crystal	symmetry	functional	result
CuSnO2	P4mm	PBE+D3(BJ)	cell parameter a 3.847 Å; c lattice constant 4.131 Å; crystal density 5.818 g/cc; mean nearest-neighbour (NN) spacing 2.032 Å; mean layer spacing 4.131 Å
NbSiC2	P63mc	DFT (PBE)	cell parameter a 3.206 Å; c lattice constant 11.14 Å